Simulation summary

r2SCAN+rVV10 gives MgCdSe2 (space group P-4m2, #115) a theoretical density of 4.50 g/cm^3, an E_compound − E_competing phases of 14 meV atom⁻¹ and an atomization energy per atom of 3.22 eV/atom.